Computed values

We ran r²SCAN on Ra2GdSbO6 [Fm-3m] and found that its magnetisation is 0.52 T. We ran HSE06 on Zr2Te3 [#167] and found that its theoretical band gap is 0.00 eV. When CeMgInBr6 [#163] is calculated with r2SCAN+U, the nearest neighbours (Mg–Br) is 2.70 Å, the nearest neighbours (Ce–Br) is 2.93 Å and the nearest neighbours (In–Br) is 3.30 Å. When Sn2ICl3 [C2/m] is calculated with r2SCAN+rVV10, the hole mass (at 21° from the normal to the ab plane) is 1.7 m_e, the hole mass (along b) is 4.4 m_e and the hole mass (at 4° from [10−1]) is 4.4 m_e.